At the DFT (r2SCAN) level, IrPdHf₂ [Fm-3m] shows a density of states within about 0.2 eV of the Fermi level of 0.727 states/eV per atom, a mean Fermi velocity of 4.952 10⁵ m/s, a Drude plasma energy (mean over directions) of 5.399 eV and a resistivity times mean free path, ρλ (mean over directions) of 8.666 10⁻¹⁶ Ω m².

At the hybrid DFT (HSE06) level, Ta₂PdSb₃ [P-4m2] shows a density of states within about 0.2 eV of the Fermi level of 0.521 states/eV per atom, a shear modulus (Hill average) of 60.68 GPa, a Young's modulus (Hill average) of 160.0 GPa, an elastic constant C11 of 188.6 GPa, an elastic constant C12 of 130.3 GPa and an elastic constant C13 of 110.3 GPa.

At the hybrid DFT (HSE06) level, Ti₃Cu [Fm-3m] (using the Ti₃Ir cell parameters) (remark: doubtful: the cells may be in different spin or electronic states, so their differences needn't come from the stated change) shows a density of states within about 0.2 eV of the Fermi level of 0.380 states/eV per atom.

At the DFT (r2SCAN) level, TaCu [P-6m2] shows a density of states within about 0.2 eV of the Fermi level of 0.582 states/eV per atom, a mean Fermi velocity of 5.076 10⁵ m/s, a Drude plasma energy (mean over directions) of 5.461 eV, a Drude plasma energy (in the basal plane) of 5.569 eV, a Drude plasma energy (along c) of 5.240 eV and a resistivity times mean free path, ρλ (mean over directions) of 9.819 10⁻¹⁶ Ω m².

At the r2SCAN+rVV10 level, Nb₅Ru [P4/mmm] (under uniaxial strain of +1.6% in the [100] direction) shows a density of states within about 0.2 eV of the Fermi level of 0.756 states/eV per atom.

According to SCAN, HfZrMoCu [P4mm] has a density of states within about 0.2 eV of the Fermi level of 0.835 states/eV per atom and a mean Fermi velocity of 4.040 10⁵ m/s.

According to DFT (LDA), MgCuZn [I4mm] has a density of states within about 0.2 eV of the Fermi level of 0.245 states/eV per atom and a mean Fermi velocity of 11.24 10⁵ m/s.

According to DFT (PBEsol), GaGe₂Sb [I-42d] has a density of states within about 0.2 eV of the Fermi level of 0.037 states/eV per atom.

At the DFT (PBEsol) level, Y₃NbRu₄ [P4/mmm] (remark: doubtful) shows a density of states within about 0.2 eV of the Fermi level of 0.447 states/eV per atom.

According to DFT (r2SCAN), Zr4InGeN2 [P-6m2] has a density of states within about 0.2 eV of the Fermi level of 0.420 states/eV per atom.

At the v2-sregTM level, V2Fe [P-3m1] shows a density of states within about 0.2 eV of the Fermi level of 0.495 states/eV per atom.

According to DFT (PBEsol), PtCo₂Cu₃ [P-6m2] has a density of states within about 0.2 eV of the Fermi level of 0.867 states/eV per atom, a spin polarisation near the Fermi level of -60.80 %, a shear modulus (Hill average) of 78.55 GPa, a Young's modulus (Hill average) of 208.8 GPa, an elastic constant C11 of 363.4 GPa and an elastic constant C12 of 174.5 GPa.

At the HSEsol level, Zr₂Ir₃Cd₂ [R-3m] shows a density of states within about 0.2 eV of the Fermi level of 0.391 states/eV per atom.

At the DFT (r2SCAN) level, BaMgPt₂In [I-4m2] (using the BaMgPt₂Al cell parameters) shows a density of states within about 0.2 eV of the Fermi level of 0.438 states/eV per atom, a Drude plasma energy (mean over directions) of 4.829 eV, a Drude plasma energy (in the basal plane) of 4.907 eV, a Drude plasma energy (along c) of 4.671 eV, a resistivity times mean free path, ρλ (mean over directions) of 14.64 10⁻¹⁶ Ω m² and a resistivity times mean free path, ρλ (in the basal plane) of 13.63 10⁻¹⁶ Ω m².

According to LDA (VWN), TaNbCo [Fmmm] has a density of states within about 0.2 eV of the Fermi level of 0.882 states/eV per atom.

According to HISS, SrNiRuGe₂ [I-4m2] has a density of states within about 0.2 eV of the Fermi level of 0.212 states/eV per atom.

According to OFR2, MoCu2Au2 [P-3m1] (on the lattice of MoPd2Au2) has a density of states within about 0.2 eV of the Fermi level of 0.544 states/eV per atom.

According to SCAN, SrSn₂Sb₂ [R-3m] (using the SrAl₂Sb₂ cell parameters) has a density of states within about 0.2 eV of the Fermi level of 0.333 states/eV per atom.

According to DFT (PBEsol), AgCu₂AsTe₄ [I-42m] ((001) in-plane biaxial strain of +1.6%, no out-of-plane cell relaxation) has a density of states within about 0.2 eV of the Fermi level of 0.344 states/eV per atom, an energy relative to the unstrained cell of 5.240 meV/atom and a mean in-plane stress, positive in tension of 1.827 GPa.

At the BLYP level, ThCr2Si2-type LaNi₂As₂ ((001) in-plane biaxial strain of +1.5%, no out-of-plane cell relaxation) shows a density of states within about 0.2 eV of the Fermi level of 0.543 states/eV per atom.

According to hybrid DFT (HSE06), SrAg₂PbS₄ [I-42m] (under uniaxial strain of -1.5% in the [100] direction) (remark: doubtful: the cells may differ in a second way, such as a distortion that only some of them made, so their differences needn't come from the stated change) has a density of states within about 0.2 eV of the Fermi level of 0.319 states/eV per atom, an energy relative to the unstrained cell of -0.674 meV/atom and a uniaxial stress, positive in tension of -0.947 GPa.

According to rVV10, AuSn2 [R-3m] has a density of states within about 0.2 eV of the Fermi level of 0.508 states/eV per atom and a mean Fermi velocity of 9.383 10⁵ m/s.

According to DFT (PBEsol), Ti2GeN [P63/mmc] has a density of states within about 0.2 eV of the Fermi level of 0.513 states/eV per atom, a shear modulus (Hill average) of 97.22 GPa, a Young's modulus (Hill average) of 247.4 GPa, an elastic constant C11 of 273.6 GPa, an elastic constant C12 of 123.6 GPa and an elastic constant C13 of 130.9 GPa.

At the DFT (LDA) level, TiHf₄ [R-3m] (using the TiTa₄ cell parameters) shows a density of states within about 0.2 eV of the Fermi level of 1.415 states/eV per atom.